DFT results

Calculations on an adlayer of NH on Co/Si-terminated CoSi2(110) (1.21 nm² cell) with rev-vdW-DF2 (remark: not checked against measurements) yield a mean formation energy per adsorbate (0.8 per nm², against NH3(g) and H2(g)) of -0.67 eV, a mean formation energy per adsorbate (2.5 per nm², against NH3(g) and H2(g)) of -0.70 eV and a mean formation energy per adsorbate (4.9 per nm², against NH3(g) and H2(g)) of -0.65 eV.

Calculations on atomic carbon overlayer on the ruthenium (0001) surface (1.02 nm² of surface per periodic cell) with optB88-vdW//rev-vdW-DF2 yield a mean formation energy per adsorbate (13.8 per nm², against CH4(g) and H2(g)) of 2.49 eV and a mean formation energy per adsorbate (15.7 per nm², against CH4(g) and H2(g)) of 2.72 eV.